Computed values

Formula	Space group	System	Method	Remark	Result
monoclinic HfO₂	-	point defect Os_Hf, total magnetic moment 1 μB for q = -3 and 0 μB for q = -4, metastable configuration at q = -3	HISS	one charge is never the lowest (negative U); such barriers missed their lab check, and real ones can be far lower	classical electron capture barrier at charge -3 from the configuration coordinate diagram 0.05 eV; nonradiative electron capture barrier in the Marcus approximation, charge state -3 before capture 0.05 eV
β-Ga2O3	C2/m	vacancy of O next to interstitial H, on the O site with 4 Ga neighbours at a mean 2.01 Å, net spin 0 μB at charge +3 and 1 μB at charge +2, in a metastable form at charge +2	HISS	one charge is never the lowest (negative U); the pair isn't bound at some charges; from an extrapolated curve; such barriers missed their lab check, and real ones can be far lower	classical electron capture barrier at charge +3 from the configuration coordinate diagram 0.00 eV; nonradiative electron capture barrier in the Marcus approximation, charge state +3 before capture 0.01 eV